First-principles data

compound  theory  result
Σ5(310) GB in Mo with interstitial S at site 1  PET-MAD (a learned potential)  grain boundary segregation energy per defect -2.58 eV; γ<sub>GB</sub> -0.993 J/m2; volume expansion per unit boundary area 0.748 angstrom
a Σ11(113) grain boundary in Cu with S for its roomy atom, in a 2-fold cell  LDA (Quantum ESPRESSO, on a learned potential's structure)  grain boundary segregation energy per defect -0.141 eV; γ<sub>GB</sub> 0.264 J/m2
a Σ27(115) grain boundary in Ir with P in hole 1 and H in hole 3  LDA (SIESTA, on a learned potential's structure, single-ζ)  specific resistance γ<sub>R</sub> 0.6003 fΩ m²
Ga hopping along O-Sc(for Si⁴⁺)-O at a Si(110)/SiO2 interface, model C (around 30: Si-O-Si 156° and 147°)  PET-MAD (a learned potential)  energy difference for the hop (final minus initial) 0.0482 eV; E<sub>mig</sub> 1.85 eV
S substituting for Si in plane 3 (site 2, 4 Si neighbors) at the a-Ti<sub>0.50</sub>Si<sub>0.50</sub>/Si interface, sample 21  HSE06 with spin–orbit coupling  segregation energy relative to the bulk -1.72 eV; electron barrier height shift -0.645 eV
Si(0)-Si(III)-O hop of B at a rough interface between (001)-oriented silicon and SiO<sub>2</sub> (entry 19, 2.35 Å Si-Si bond, 140° Si-O-Si angle)  HSE06 (CP2K, on relaxed structures)  energy difference for the hop (final minus initial) 1.24 eV; E<sub>mig</sub> 2.31 eV
the insertion of SiHF into H3Ge-NH2  MP2 (Psi4)  E<sub>bind</sub> of the complex 97.99 kJ/mol; barrier to insertion -43.80 kJ/mol; ΔE of reaction -285.46 kJ/mol
Si hopping along C(for Si³⁺)-O-Si⁴⁺ at a Si(001)/SiO2 interface, model A (across 5: Si-O-Si 134°) at -1.6% strain  HSE06 (VASP, on relaxed structures, arrangements: 3)  formation energy with respect to the atom in crystalline silicon 2.04 eV; energy difference for the hop (final minus initial) 1.26 eV
Σ7(123) copper grain boundary containing an interstitial oxygen impurity at site 1  r²SCAN  grain boundary segregation energy per defect -0.881 eV; γ<sub>GB</sub> 0.373 J/m2; volume expansion per unit boundary area 0.561 angstrom; specific resistance γ<sub>R</sub> 0.7791 fΩ m²
B for Si in plane 5 (site 1, with 4 Si as neighbours) at a contact of amorphous Ti0.50Si0.50 on Si, sample 1  r2SCAN (our DFT code, on VASP's structure)  segregation energy relative to the bulk -0.552 eV; electron barrier height shift 0.840 eV
P for Si in plane 2 (site 2, with 3 Ge and 1 Si as neighbours) at a contact of amorphous Ti0.50(Si,Ge)0.50 on Si0.5Ge0.5, sample 11  r2SCAN (VASP, relaxed)  segregation energy relative to the bulk -0.445 eV; electron barrier height shift -0.714 eV; volume expansion caused by the dopant -0.573 Å3
a Σ13(134) grain boundary in Cu with its roomy atom taken out, in a 2-fold cell  PET-MAD (a learned potential)  grain boundary segregation energy per defect -0.0162 eV; γ<sub>GB</sub> 1.20 J/m2; volume expansion per unit boundary area 0.429 angstrom
Σ17(223) boundary in Cu with C inserted in cavity 2 and S substituted for the small-volume Cu atom  r2SCAN (our DFT code, relaxing)  grain boundary segregation energy per defect -0.368 eV; γ<sub>GB</sub> 0.266 J/m2; volume expansion per unit boundary area 0.876 angstrom; specific resistance γ<sub>R</sub> 0.8008 fΩ m²
O on Ru(0001) exposed to 1000 L O<sub>2</sub> at 250 K  kinetic Monte Carlo on PET-MAD (a learned potential)  O adatom coverage 0.91 ML
insertion SiH(SiH<sub>3</sub>) + H<sub>3</sub>Si–OSiH<sub>3</sub> → H<sub>3</sub>Si–SiH(SiH<sub>3</sub>)–OSiH<sub>3</sub>  CCSD(T) at the basis limit  E<sub>bind</sub> of the complex 57.52 kJ/mol; barrier to insertion -29.86 kJ/mol; ΔE of reaction -214.72 kJ/mol
O<sub>2</sub> on O-precovered W(110) (θ<sub>O</sub> = 3/8 ML, O adjacent to the pair)  BEEF-vdW (VASP)  ΔE‡(O<sub>2</sub> dissociation) 0.00 eV; energy of dissociative adsorption of O<sub>2</sub> -7.08 eV; work function before O<sub>2</sub> adsorption 5.32 eV